DFT results

tetragonal HfO2 by vdW-DF-cx -> lowest Γ-point phonon frequency excluding acoustic modes (imaginary reported as negative) 86.67 cm-1
HfZr3S8 (space group Cmmm) by MACE-MPA-0 (machine-learned potential) (remark: doubtful: it relaxed to a cell whose proportions differ from the given one's by over 8%) -> lowest Γ-point phonon frequency excluding acoustic modes (imaginary reported as negative) -110.4 cm-1
Na2Li2OS (space group R3m) by MACE-MPA-0 (machine-learned potential) -> lowest Γ-point phonon frequency excluding acoustic modes (imaginary reported as negative) 48.79 cm-1
NiAs-type TiSe (space group P63/mmc) by LDA -> lowest Γ-point phonon frequency excluding acoustic modes (imaginary reported as negative) 179.5 cm-1
Ga4PN3 (space group P-43m) by PBE -> lowest Γ-point phonon frequency excluding acoustic modes (imaginary reported as negative) 147.4 cm-1
Y6ScInN8 (space group C2/m) by PET-MAD-S 1.6 (machine-learned potential) -> lowest Γ-point phonon frequency excluding acoustic modes (imaginary reported as negative) 91.37 cm-1
GeS, sheet by LDA -> lowest Γ-point phonon frequency excluding acoustic modes (imaginary reported as negative) 76.79 cm-1
MoSSe (space group P-6m2), at 2 GPa by LDA -> lowest Γ-point phonon frequency excluding acoustic modes (imaginary reported as negative) 39.48 cm-1
CdZnAsI (space group R3m), (0001) in-plane biaxial strain of -2% by PBEsol -> lowest Γ-point phonon frequency excluding acoustic modes (imaginary reported as negative) 36.89 cm-1
hexagonal close-packed Ru, (0001) in-plane biaxial strain of +2.25% by PET-MAD-S 1.6 (machine-learned potential) -> lowest Γ-point phonon frequency excluding acoustic modes (imaginary reported as negative) 187.7 cm-1
YAlO3 (space group I4/mcm) by r2SCAN -> lowest Γ-point phonon frequency excluding acoustic modes (imaginary reported as negative) -169.4 cm-1
Sb2Te3 (space group R-3m), (0001) in-plane biaxial strain of +2% by SevenNet-0+D3(BJ) (machine-learned potential) -> lowest Γ-point phonon frequency excluding acoustic modes (imaginary reported as negative) 44.96 cm-1